DFT results

formula; space group; functional; atomic volume [Å3/atom]
Y4Bi8Ta3WO28; P2/m; r²SCAN; 14.1